Cu2Sb-type MnAlGe in P4/nmm; GGA-PBEsol; current-weighted electron mean free path at 300 K 10 nm; current spin polarization (majority spin positive) 90 %
ThAgPO in P4/nmm, tetragonal; r²SCAN+SOC (remark: The undoped crystal's own electrons and holes change the coefficient by 10 μV/K or more up to 10¹⁸ per cm³ at 300 K, up to 10¹⁹ at 600 K and up to 10¹⁹ at 900 K, and the second set's often at heavier doping and lower temperature too. Those values hang on the gap, and on giving electrons and holes the same relaxation time. r2SCAN usually makes a gap too narrow. HSE06 gives these bands a gap of 0.30 eV); intrinsic conductivity per unit relaxation time (σ/τ) at T = 300 K 0.14 ×10¹⁸ per Ω m s; intrinsic conductivity per unit relaxation time (σ/τ) at T = 600 K 0.84 ×10¹⁸ per Ω m s; intrinsic conductivity per unit relaxation time (σ/τ) at T = 900 K 2.0 ×10¹⁸ per Ω m s
tetragonal yttrium oxyfluoride; r²SCAN (remark: without LO-TO splitting); ω$_{max}$(Γ) 548 cm-1
AgAlGeTe$_4$ in I$\bar{4}$, tetragonal, electrons as charge carriers; HSE06+SOC; absolute Seebeck coefficient S(T = 900 K) at doping level N = 1e+18 cm⁻³ -501 μV/K; absolute Seebeck coefficient S(T = 900 K) at doping level N = 1e+19 cm⁻³ -336 μV/K; absolute Seebeck coefficient S(T = 900 K) at doping level N = 1e+20 cm⁻³ -160 μV/K; absolute Seebeck coefficient S(T = 900 K) at doping level N = 1e+21 cm⁻³ -80 μV/K
AgAlTeSe in I2$_1$2$_1$2$_1$, orthorhombic; r²SCAN+rVV10 and r²SCAN; largest effective transverse piezoelectric coefficient of a clamped film 0.27 C/m2; (e$_{31}$,f²/ε)_max 0.9 GPa
KAuSe in Cmcm, holes; HSE06+SOC; absolute Seebeck coefficient S(T = 900 K) at doping level N = 1e+18 cm⁻³ 707 μV/K; absolute Seebeck coefficient S(T = 900 K) at doping level N = 1e+19 cm⁻³ 509 μV/K; absolute Seebeck coefficient S(T = 900 K) at doping level N = 1e+20 cm⁻³ 317 μV/K; absolute Seebeck coefficient S(T = 900 K) at doping level N = 1e+21 cm⁻³ 155 μV/K
AgPtPS2 in Cmc21; r²SCAN (remark: signs depend on the cell's orientation); r42 (ionic) -0.80 pm/V; r23 (ionic) -0.09 pm/V; r33 (ionic) -0.07 pm/V; r51 (ionic) -0.19 pm/V; r13 (ionic) -0.16 pm/V
SmAu2Si2 in I4/mmm, tetragonal; r²SCAN; electrical resistivity along the a axis at 300 K 17 μΩ-cm; electrical resistivity along the c axis at 300 K 15 μΩ-cm
Cu2MgGeTe4 in I-42m; r²SCAN+rVV10; atomic volume 28.0 Å³ per atom
SrZnAsO in P$\bar{3}$m1, trigonal; r²SCAN; highest LO frequency of the IR-active modes 491 cm-1
ordered MgTe$_{0.5}$Se$_{0.5}$ in Cm, monoclinic, electrons as charge carriers; HSE06+SOC; absolute Seebeck coefficient S(T = 600 K) at doping level N = 1e+18 cm⁻³ -380 μV/K; absolute Seebeck coefficient S(T = 600 K) at doping level N = 1e+19 cm⁻³ -193 μV/K; absolute Seebeck coefficient S(T = 600 K) at doping level N = 1e+20 cm⁻³ -74 μV/K
MgB$_9$N in R$\bar{3}$m, rhombohedral; r²SCAN; average linear coefficient of thermal expansion (CTE) at 1000 K 8.0 ppm/°C; average linear coefficient of thermal expansion (CTE) at 1300 K 8.3 ppm/°C
K$_2$NaInAs$_2$ in Ibam, orthorhombic, valence-band holes; r²SCAN+SOC (remark: The undoped crystal's own electrons and holes change the coefficient by 10 μV/K or more up to 10¹⁸ per cm³ at 900 K, and the second set's often at heavier doping and lower temperature too. Those values hang on the gap, and on giving electrons and holes the same relaxation time. r2SCAN usually makes a gap too narrow. HSE06 gives these bands a gap of 1.37 eV); absolute Seebeck coefficient S(T = 600 K) at doping level N = 1e+18 cm⁻³ 649 μV/K; absolute Seebeck coefficient S(T = 600 K) at doping level N = 1e+19 cm⁻³ 451 μV/K; absolute Seebeck coefficient S(T = 600 K) at doping level N = 1e+20 cm⁻³ 257 μV/K; absolute Seebeck coefficient S(T = 600 K) at doping level N = 1e+21 cm⁻³ 99 μV/K
CsAlMo$_2$O$_8$ (cesium aluminum molybdate) in P$\bar{3}$m1, trigonal; r²SCAN; computed minimum direct energy gap 4.36 eV
Rb$_2$In$_2$As$_2$O in C2/m, monoclinic; r²SCAN+rVV10; √⟨u²⟩ per Cartesian component for Rb at 298 K 0.137 angstrom; √⟨u²⟩ per Cartesian component for In at 298 K 0.104 angstrom; √⟨u²⟩ per Cartesian component for As at 298 K 0.109 angstrom; √⟨u²⟩ per Cartesian component for O at 298 K 0.149 angstrom
Er$_2$MgGe$_2$ in P4/mbm, tetragonal, electrons as charge carriers; HSE; absolute Seebeck coefficient S(T = 900 K) at doping level N = 1e+18 cm⁻³ 3 μV/K; absolute Seebeck coefficient S(T = 900 K) at doping level N = 1e+19 cm⁻³ 3 μV/K; absolute Seebeck coefficient S(T = 900 K) at doping level N = 1e+20 cm⁻³ 4 μV/K; absolute Seebeck coefficient S(T = 900 K) at doping level N = 1e+21 cm⁻³ 5 μV/K